crystal & symmetry & method & result \\
\hline
H$_{3}$SBr & R3m & rev-vdW-DF2 & C$_{44}$ 11.45 GPa; Hill-averaged Poisson ratio 0.271 \\
Pt$_{4}$PdCu$_{4}$ & I4/mmm & EAM (force field) & C$_{44}$ 82.86 GPa; Hill-averaged Poisson ratio 0.371; polycrystalline P-wave velocity 4.142 km/s; shear sound speed (polycrystalline) 1.877 km/s; Debye temperature derived from elastic moduli 267.2 K \\
Hf$_{6}$Sn$_{2}$Ge & P$\bar{6}$2m & SevenNet-0 (machine-learned potential) & C$_{44}$ 29.83 GPa; Hill-averaged Poisson ratio 0.406; polycrystalline P-wave velocity 3.470 km/s; shear sound speed (polycrystalline) 1.381 km/s; Debye temperature derived from elastic moduli 167.7 K \\
AuAlTe$_{2}$ & I$\bar{4}$2d & r²SCAN & C$_{44}$ 27.98 GPa; Hill-averaged Poisson ratio 0.334; polycrystalline P-wave velocity 3.552 km/s; shear sound speed (polycrystalline) 1.774 km/s; Debye temperature derived from elastic moduli 190.7 K \\
ScHfCo$_{2}$ & P4/mmm & PET-OMat-S (machine-learned potential) & C$_{44}$ 58.11 GPa; Hill-averaged Poisson ratio 0.293; polycrystalline P-wave velocity 4.746 km/s; shear sound speed (polycrystalline) 2.568 km/s; Debye temperature derived from elastic moduli 341.5 K \\
YbHg2 & P6/mmm & PET-OMat-S (machine-learned potential) & C$_{44}$ 13.37 GPa; Hill-averaged Poisson ratio 0.356; polycrystalline P-wave velocity 2.650 km/s; shear sound speed (polycrystalline) 1.252 km/s; Debye temperature derived from elastic moduli 146.1 K \\
Au$_{7}$Cu$_{2}$ & P$\bar{6}$2m & PET-OMAD-S (machine-learned potential) & C$_{44}$ 26.80 GPa; Hill-averaged Poisson ratio 0.409; polycrystalline P-wave velocity 3.416 km/s; shear sound speed (polycrystalline) 1.342 km/s; Debye temperature derived from elastic moduli 180.1 K \\
MoRu4Al3 & I4/mmm & MACE-MPA-0 (machine-learned potential) & C$_{44}$ 128.0 GPa; Hill-averaged Poisson ratio 0.282; polycrystalline P-wave velocity 7.006 km/s; shear sound speed (polycrystalline) 3.860 km/s; Debye temperature derived from elastic moduli 531.4 K \\
Ru$_{3}$Co$_{2}$Ni & P3m1 & MACE-MPA-0 (machine-learned potential) & C$_{44}$ 96.40 GPa; Hill-averaged Poisson ratio 0.278; polycrystalline P-wave velocity 6.160 km/s; shear sound speed (polycrystalline) 3.415 km/s; Debye temperature derived from elastic moduli 486.0 K \\
Zn5S2Te3 & I-4m2 & Stillinger-Weber (force field) & C$_{44}$ 22.83 GPa; Hill-averaged Poisson ratio 0.352; polycrystalline P-wave velocity 4.635 km/s; shear sound speed (polycrystalline) 2.217 km/s; Debye temperature derived from elastic moduli 254.4 K \\
RbKCd2As2 & P-3m1 & GGA-PBEsol & C$_{44}$ 12.42 GPa; Hill-averaged Poisson ratio 0.243; polycrystalline P-wave velocity 3.358 km/s; shear sound speed (polycrystalline) 1.958 km/s; Debye temperature derived from elastic moduli 207.2 K \\
Y$_{2}$PdSe & R$\bar{3}$m & SevenNet-l3i5 (machine-learned potential) & C$_{44}$ 23.67 GPa; Hill-averaged Poisson ratio 0.379; polycrystalline P-wave velocity 3.610 km/s; shear sound speed (polycrystalline) 1.596 km/s; Debye temperature derived from elastic moduli 182.4 K \\
ordered Ta$_{0.25}$Nb$_{0.75}$Zn$_{3}$ & P$\bar{6}$m2 & SevenNet-l3i5 (machine-learned potential) & C$_{44}$ 19.56 GPa; highest Γ-point phonon frequency of the simulation cell 226.2 1/cm; Hill-averaged Poisson ratio 0.441 \\
CoNiCu$_{3}$ & I4mm & PET-OMat-S (machine-learned potential) & C$_{44}$ 93.41 GPa; Hill-averaged Poisson ratio 0.322; polycrystalline P-wave velocity 5.258 km/s; shear sound speed (polycrystalline) 2.697 km/s; Debye temperature derived from elastic moduli 399.7 K \\
TiTa2Ru4Al & P4/mmm & PET-MAD-S 1.6 (machine-learned potential) & C$_{44}$ 90.08 GPa; Hill-averaged Poisson ratio 0.271; polycrystalline P-wave velocity 5.179 km/s; shear sound speed (polycrystalline) 2.903 km/s; Debye temperature derived from elastic moduli 390.3 K \\
Pb2CdSe2Te & P-3m1 & MACE-MPA-0 (machine-learned potential) & C$_{44}$ 21.37 GPa; Hill-averaged Poisson ratio 0.350; polycrystalline P-wave velocity 2.948 km/s; shear sound speed (polycrystalline) 1.415 km/s; Debye temperature derived from elastic moduli 153.5 K \\
MgIrGe & P4/nmm & MACE-MPA-0 (machine-learned potential) & C$_{44}$ 33.65 GPa; Hill-averaged Poisson ratio 0.307; polycrystalline P-wave velocity 4.402 km/s; shear sound speed (polycrystalline) 2.322 km/s; Debye temperature derived from elastic moduli 299.3 K \\
Ir$_{3}$CuZn$_{4}$ & I4/mmm & PET-OMat-S (machine-learned potential) & C$_{44}$ 99.44 GPa; Hill-averaged Poisson ratio 0.345 \\
Pb$_{3}$Sn$_{2}$S$_{2}$Se$_{3}$ & R3m & PET-MAD-S 1.6 (machine-learned potential) & C$_{44}$ 38.73 GPa; Hill-averaged Poisson ratio 0.291; polycrystalline P-wave velocity 3.470 km/s; shear sound speed (polycrystalline) 1.884 km/s; Debye temperature derived from elastic moduli 207.0 K \\
Zr$_{5}$RuFe$_{4}$ & P4/mmm & MACE-MPA-0 (machine-learned potential) & C$_{44}$ 40.42 GPa; Hill-averaged Poisson ratio 0.320; polycrystalline P-wave velocity 5.200 km/s; shear sound speed (polycrystalline) 2.676 km/s; Debye temperature derived from elastic moduli 351.7 K \\
IrCo2Ag & R-3m & PET-OMat-S (machine-learned potential) & C$_{44}$ 43.24 GPa; Hill-averaged Poisson ratio 0.313; polycrystalline P-wave velocity 4.599 km/s; shear sound speed (polycrystalline) 2.400 km/s; Debye temperature derived from elastic moduli 334.3 K \\
Ga$_{5}$Al$_{3}$Se$_{7}$S & P3m1 & PET-OMat-S+D3(BJ) (machine-learned potential) & C$_{44}$ 8.52 GPa; Hill-averaged Poisson ratio 0.242 \\
NaBC & P$\bar{6}$m2 & PET-OMAD-S (machine-learned potential) & C$_{44}$ 37.07 GPa; Hill-averaged Poisson ratio 0.297; polycrystalline P-wave velocity 10.83 km/s; shear sound speed (polycrystalline) 5.816 km/s; Debye temperature derived from elastic moduli 913.8 K \\
Zr3Nb3Sn2Pb & P-62m & PET-OMat-S (machine-learned potential) & C$_{44}$ 60.21 GPa; highest Γ-point phonon frequency of the simulation cell 226.3 1/cm; Hill-averaged Poisson ratio 0.359; polycrystalline P-wave velocity 4.614 km/s; shear sound speed (polycrystalline) 2.165 km/s; Debye temperature derived from elastic moduli 259.9 K \\